Calculated properties

2H-LiNbS$_2$ (P6$_3$/mmc, hexagonal), at 12 GPa | TASK | mean electron effective mass 0.50 electron masses
ScAl$_2$N$_3$ (P3m1, trigonal), +3% uniaxial deformation along [0001] | PBE+D2 | mean electron effective mass 1.39 electron masses